Computed values

- triclinic thallium copper tin fluoride TlCu2SnF8 (P-1): r²SCAN formation energy per atom -2.10 eV atom⁻¹
- Sr2LaInN (P4/mmm): r2SCAN+rVV10 resistivity–mean free path product along the worst axis 49.7 ×10⁻¹⁶ Ω m²
- rhombohedral manganese indium hafnium oxide MnIn2HfO6 (R3): r2SCAN+U magnetization M 0.00 μ_B/atom
- tetragonal intermetallic Ag2Ga2Sn (P4/mbm): r²SCAN formation energy per atom 0.15 eV atom⁻¹
- low-pressure magnesium boron nitride: r²SCAN B 2p orbital occupancy per atom 1.5, B 2p-band center vs. VBM (occupied states) -4.67 eV, N 2p orbital occupancy per atom 4.8, N 2p-band center vs. VBM (occupied states) -2.92 eV
- Rb2Na2PuSe4 (C2/m): r2SCAN+rVV10 shifted to the HSE06 gap refractive index at 589 nm nearly normal to the bc plane 2.08, n(589 nm) at 17° from the b axis 2.57, refractive index at 17° from [001] at a wavelength of 589 nm 2.45
- tetragonal intermetallic FeIr4CuGa2 (P4/mmm): r²SCAN N(EF) including spin-orbit coupling 0.42 per eV per atom
- Sr2YNi2GaO7 (Ima2): r2SCAN+U bulk modulus K 116 GPa
- rhombohedral SrSc(BO3)2 (R-3): r²SCAN NN B–O separation 1.37 Å, NN Sc–O separation 2.10 Å, NN Sr–O separation 2.56 Å
- orthorhombic calcium aluminum chromium oxide Ca2AlCrO5 (Ima2): HSE06 calculated E_gap 4.02 eV
- tetragonal intermetallic V5Ru2Rh (I4/mmm): r²SCAN T_Curie 453 K, magnetic ordering temperature in the mean-field approximation 745 K, Curie-Weiss temperature θCW -611 K, spin-wave bandwidth 725 meV
- CaRhPtGa2 (P4/nmm): r²SCAN bulk modulus K 115 GPa